{"formula": "Cu3Ni", "sg": "I4/mmm", "case": "+2% uniaxial strain along [100], other dimensions held", "xc": "DFT (PBEsol)", "remark": "doubtful: the average over energy may be far from the value at the Fermi level itself, and can even change the other way", "DOS within ~0.2 eV of EF [states/eV per atom]": 0.462}
{"formula": "B33 CuZr", "case": "+3% biaxial strain in the (100) plane, other dimensions held", "xc": "r2SCAN meta-GGA", "DOS within ~0.2 eV of EF [states/eV per atom]": 0.948, "mean Fermi velocity ⟨vF⟩ [10⁵ m/s]": 2.428, "E_strain [meV/atom]": 26.09, "direction-averaged in-plane stress σip (positive for tension) [GPa]": 7.700}